DFT results

CdMg7O8 [Cmmm], same cell size and shape as Mg7ZnO8
functional: r2SCAN meta-GGA
average distance from each atom to its closest neighbor: 2.054 angstrom
mean distance between the cadmium site and the 6 closest atoms: 2.191 angstrom

In2SeS [R3m], same cell size and shape as Y2SeS
functional: DFT (PBEsol)
average distance from each atom to its closest neighbor: 2.727 angstrom
mean distance between the indium site and the 6 closest atoms: 2.804 angstrom

Ga2Ag2LaSr [P-3m1], +2.4% strain along the [11-20] axis, no transverse cell relaxation
functional: r2SCAN meta-GGA
average distance from each atom to its closest neighbor: 2.906 angstrom
smallest first-neighbour distance of strontium: 3.446 angstrom

Hf3S2Se2Te2 [P3m1], ε_biax = -2.25% in the (0001) plane, all other strains zero
functional: r2SCAN+D3(BJ)
average distance from each atom to its closest neighbor: 2.640 angstrom
smallest first-neighbour distance of sulfur: 2.516 angstrom
first-shell S bond distance (max.): 2.543 angstrom

tantala [Pmmn], ε_biax = +1.6% in the (100) plane, all other strains zero
functional: r2SCAN meta-GGA
average distance from each atom to its closest neighbor: 1.897 angstrom
smallest first-neighbour distance of oxygen: 1.840 angstrom
first-shell O bond distance (max.): 2.239 angstrom

calcium acetylide [C2/c], same cell size and shape as SrC2
functional: HSE06 hybrid DFT
average distance from each atom to its closest neighbor: 1.715 angstrom
mean distance between the calcium site and the 10 closest atoms: 2.976 angstrom

Mg4Co2Fe [I4/mmm], same cell size and shape as FeCo2Al4
functional: DFT (PBEsol)
average distance from each atom to its closest neighbor: 2.436 angstrom
mean distance between the magnesium site and the 6 closest atoms: 2.436 angstrom

MgY5 [P-6m2], same cell size and shape as Ca5Mg
functional: r2SCAN meta-GGA
average distance from each atom to its closest neighbor: 3.797 angstrom
mean distance between the yttrium site and the 12 closest atoms: 3.840 angstrom

VTe2 [P-3m1], +3.6% shear strain between [1-100] and [0001]
functional: rVV10
average distance from each atom to its closest neighbor: 2.738 angstrom
smallest first-neighbour distance of tellurium: 2.738 angstrom
first-shell Te bond distance (max.): 2.747 angstrom

LaRhNiGa2 [I-4m2], on the lattice of SrRhNiGa2
functional: r2SCAN meta-GGA
average distance from each atom to its closest neighbor: 2.603 angstrom
mean distance between the lanthanum site and the 16 closest atoms: 3.336 angstrom

CuTi [Pmmm], same cell size and shape as TiIr
functional: r2SCAN meta-GGA
average distance from each atom to its closest neighbor: 2.695 angstrom
mean distance between the copper site and the 13 closest atoms: 2.828 angstrom

SnTiTe [P4/nmm], same cell size and shape as ZrSnTe
functional: r2SCAN meta-GGA
average distance from each atom to its closest neighbor: 3.013 angstrom
mean distance between the titanium site and the 9 closest atoms: 3.084 angstrom